Calculated properties

amorphous In-Ga-Zn oxide (In:Ga:Zn = 1:1:4), O atom (of a hydroxyl; neighbours Ga at 1.91 Å (which has 4 O), Zn at 2.06 Å (3 O), Zn at 2.46 Å (5 O); H at 0.983 Å; 0.98 Å from the defect) at interstitial H (charge -1; as a hydroxyl; nearest metals Ga at 2.4 Å, Zn at 2.5 Å, Zn at 2.6 Å, Ga at 2.8 Å and Ga at 3.0 Å) | r2SCAN ΔSCF (remark: a learned potential made the glass; it may ionize in a larger cell; metals trap two of the electrons, and in HSE06 such forms are almost never as stable as charge +1; without the cell's charged background, about 0.2 eV higher per unit of positive charge) | core-level O 1s binding-energy shift (relative to its element's mean in the defect-free film): 1.12 eV
low-density amorphous structure of InGaZnO4 at 4.75 grams per cubic centimetre, O atom (of a hydroxyl; neighbours Ga at 1.82 Å (which has 4 O), In at 2.24 Å (6 O); H at 1.006 Å; 1.01 Å from the defect) at interstitial H (charge -1; as a hydroxyl; nearest metals Ga at 2.4 Å, In at 2.5 Å, In at 2.6 Å, In at 2.8 Å and Ga at 3.0 Å) | HSE06 ΔSCF on r2SCAN geometries (remark: a learned potential made the glass; it may ionize in a larger cell; metals trap two of the electrons, and in HSE06 such forms are almost never as stable as charge +1; without the cell's charged background, about 0.2 eV higher per unit of positive charge) | core-level O 1s binding-energy shift (relative to its element's mean in the defect-free film): 0.78 eV
amorphous In-Ga-Zn-O (In:Ga:Zn = 1:1:2), O atom (of a hydroxyl; neighbours Zn at 2.00 Å (which has 4 O), Zn at 2.04 Å (4 O), In at 2.39 Å (6 O); H at 0.967 Å; 0.97 Å from the defect) at an O vacancy holding two H (charge +2; as one H on metal and a hydroxyl; the missing O was bonded to 2 In and 2 Zn; nearest metals In at 2.0 Å, Zn at 2.5 Å, In at 2.8 Å, Zn at 3.1 Å and Zn at 3.5 Å) | LAK ΔSCF on r2SCAN geometries (remark: a learned potential made the glass; without the cell's charged background, about 0.2 eV higher per unit of positive charge) | core-level O 1s binding-energy shift (relative to its element's mean in the defect-free film): 2.14 eV
pristine cobalt (0001) substrate, O atom (bonded to 3 Co of the surface; one of 2 alike) of reacted O2 (split into 2 × O (on Co)), adsorbed at a surface density of 1.19 × 10¹⁴ per cm² | RPBE ΔSCF on r2SCAN+rVV10 geometries (remark: not checked against measurements; other products may be lower) | core-level O 1s binding-energy shift (relative to O bonded to 2 H in gaseous H2O, after adding the adsorbate-free surface's work function): -5.62 eV
amorphous In-Ga-Zn-O (In:Ga:Zn = 5:1:6), O atom (of a hydroxyl; neighbours Zn at 2.15 Å (which has 5 O), Zn at 2.20 Å (5 O), In at 2.25 Å (5 O), In at 2.61 Å (6 O); H at 0.998 Å; 1.0 Å from the defect) at interstitial H (charge -1; as a hydroxyl; nearest metals Zn at 2.3 Å, Zn at 2.3 Å, Zn at 2.5 Å, In at 2.6 Å and Ga at 2.7 Å) | r2SCAN ΔSCF (remark: a learned potential made the glass; it may ionize in a larger cell; metals trap two of the electrons, and in HSE06 such forms are almost never as stable as charge +1; includes a lasting rearrangement of the glass; without the cell's charged background, about 0.2 eV higher per unit of positive charge) | core-level O 1s binding-energy shift (relative to its element's mean in the defect-free film): 0.97 eV
Al2O3 on GaN(0001), O atom (bonded to 3 Al at 1.74 to 1.87 Å; 3.6 Å from the defect's centre; 2.9 Å into the amorphous Al2O3 from the interface at the Ga face (0001) of GaN) at an O vacancy (charge +2; 2.7 Å into the amorphous Al2O3 from the interface at the Ga face (0001) of GaN) in a stack | r2SCAN ΔSCF on HSE06 geometries (remark: atoms' shifts narrowly missed their lab check; one small model of the interface; the glass has partly ordered; includes a wider rearrangement of the stack; atoms move off their sites) | core-level O 1s binding-energy shift (relative to the mean line inside the amorphous Al2O3 without the defect): 0.54 eV
bare W(110), O atom (in C8H8O2Ru; bonded to C, and to W of the surface; one of 2 alike) of reacted tricarbonyl(1,3-cyclohexadiene)ruthenium (split into C8H8O2Ru (on W) and CO (on W)), coverage 0.88 per nm² | RPBE ΔSCF on r2SCAN+rVV10 geometries (remark: not checked against measurements; other products may be lower) | core-level O 1s binding-energy shift (relative to O bonded to C in gaseous Ru(chd)(CO)3, after adding the adsorbate-free surface's work function): -3.57 eV
amorphous In-Ga-Zn-O (In:Ga:Zn = 4:2:3), O atom (of a hydroxyl; neighbours In at 2.17 Å (which has 5 O), In at 2.32 Å (6 O), In at 2.34 Å (6 O); H at 0.974 Å; 0.97 Å from the defect) at interstitial H (charge +1; as a hydroxyl; nearest metals Zn at 2.4 Å, In at 2.4 Å, In at 2.7 Å, In at 2.8 Å and In at 3.0 Å) | HSE06 ΔSCF on r2SCAN geometries (remark: a learned potential made the glass; without the cell's charged background, about 0.2 eV higher per unit of positive charge) | core-level O 1s binding-energy shift (relative to its element's mean in the defect-free film): 1.16 eV